r²SCAN + transition-state theory with r²SCAN vibrations run on Zr2Si in I4/mcm, complex of one Zr atom on an Si site and one Si vacancy (remark: this method missed its lab check on diffusion in compounds; a lower path may exist) finished: log10 of the defect's own diffusion coefficient in cm²/s at 300 °C (in the basal plane) = -46.2
PBEsol + transition-state theory with r²SCAN vibrations run on HfSi2 in Cmcm, interstitial Si (remark: the same calculation in r2SCAN missed its lab check on diffusion in compounds) finished: log10 of the defect's own diffusion coefficient in cm²/s at 300 °C (along c) = -9.4
RPBE + transition-state theory with r²SCAN vibrations run on CaSi2 in R-3m, Ca on Si's site paired with one Si vacancy (remark: the same calculation in r2SCAN missed its lab check on diffusion in compounds; a lower path may exist; may not be converged with the cell's size; an unusually large prefactor, for which the harmonic approximation is untested) finished: log10 of the defect's own diffusion coefficient in cm²/s at 300 °C (along c) = -33.4
r²SCAN + transition-state theory with r²SCAN vibrations run on Ru2Si in Pnma, V_Si defect (remark: this method missed its lab check on diffusion in compounds; its lowest form is Ru vacancy plus Ru on Si's site) finished: log10 of the defect's own diffusion coefficient in cm²/s at 300 °C (along b) = -19.0